Compound; Space group; System; Functional; Remark; Result
HfSiO₄ (amorphous); -; one triplet O2 molecule, bottleneck of a single cell, ring of 3 Hf + 4 Si + 7 O, center 1.56 Å from nearest unperturbed host atom, min. contact O–O 2.44 Å; r2SCAN on r2SCAN+rVV10 geometries; "not checked against measurements; a learned potential made the glass; the search can miss sites where the gas takes an electron or reacts"; "E_TS − E_gas for permeation (TS: highest point of the easiest path through the glass, gas: free-gas reference state) 1.71 eV; energy barrier for diffusion along the easiest path through the glass (highest point minus lowest-energy site) 1.80 eV"
InGaZnO4; P2/m; Os on Ga's site, with its cations ordered, net spin 1 μB at charge +2 and 0 μB at charge +1; DD-r2SCAN; "the spin is unsure; such barriers missed their lab check, and real ones can be far lower"; "height of the crossing point above the initial-state minimum in the configuration coordinate diagram, electron capture at q = +2 0.09 eV; E_b (Marcus), electron capture, q = +2 0.09 eV; Marcus hole-capture barrier, q = +1 0.59 eV"